Formula	Symmetry	Case	Theory	Remark	Result	experiment
Ag4Zn	Immm	-	r²SCAN	-	enthalpy of formation 0.00 eV per atom	-
pyrite-type PtN2	-	(001)-plane biaxial strain: +0.8%	r²SCAN	-	frequency of the lowest Γ-point optical mode (negative values denote imaginary frequencies) 176.0 cm-1; mean clamped-ion dielectric constant 18.69; orientationally averaged refractive index in the long-wavelength limit 4.323	-
BeZn3S4	P-43m	-	GGA-PBEsol	-	enthalpy of formation -0.88 eV per atom	-
La2OsPd	Amm2	-	HSE	-	enthalpy of formation -0.37 eV per atom	-
ScTiMo4	F-43m	-	HSE	-	VRH Poisson's ratio 0.346; v_L (polycrystal) 6.080 km s⁻¹; transverse elastic wave velocity in the polycrystal 2.952 km s⁻¹; Θ_D (elastic) 382.6 K	-
HfZr3Pd2	P4mm	at p = 8 GPa	r²SCAN	-	unit-cell edge length a 3.273 Å; c lattice constant 10.52 Å; ρ 9.801 g/cc; mean NN distance 2.839 Å; shortest bond length from Zr to its first coordination sphere 2.840 Å; longest Zr–neighbour distance in the first coordination sphere 3.650 Å	-
HfRuIrGa	F-43m	-	PBEsol+DMFT	-	highest long-lived on-site d-electron moment in the paramagnetic (PM) phase 0.046 μB; maximum equal-time d-shell moment 1.426 μB; quasiparticle mass renormalisation 1.085	-
ZrTiTe4	P2/m	+3.6% shear strain between [010] and [100]	rVV10	-	E(ε) − E(0) 1.905 meV per atom; τ 0.567 GPa	-
K3LuNb2O8	P-3m1	-	DD-r2SCANH	-	calculated direct gap E_g,dir 7.846 eV	-
stannite Cu2HgGeS4	I-42m	-	HSE	-	calculated band-gap energy 1.19 eV	Cu2HgGeS4 (high-temperature orthorhombic, Pmn21): band gap 1.6 eV
Rb2Li4PSb	Pmm2	-	mBJ	-	orientationally averaged effective hole mass (harmonic average) 0.516 mₑ	-
K2FeGeTe4	I-42m	-1% uniaxial strain along [001]	r²SCAN	-	cell volume per atom 32.7 Å3/atom	-
LaCuAl	P-62m	-	HSE	doubtful: it includes the strain energy of another functional's geometry	enthalpy of formation -0.41 eV per atom	-
Sc5GaN6	Cm	-	GGA-PBEsol	doubtful	orientationally averaged effective hole mass (harmonic average) 2.539 mₑ	-
ScNiF6	R-3	at p = 6 GPa	PET-OMat-S (machine-learned potential)	without LO-TO splitting	highest optical phonon frequency at Γ 603 cm-1	-
K2BaCd2O4	C2/m	-	MACE-MPA-0+D3(BJ) (machine-learned potential)	without LO-TO splitting	highest optical phonon frequency at Γ 458 cm-1	-